Within r²SCAN, ordered K1.75Rb0.25PdSSe (P1, no. 1) is found to have an energy relative to the composition-weighted average of Rb2PdSSe and K2PdSSe in their Cm forms of 1.628 meV atom⁻¹.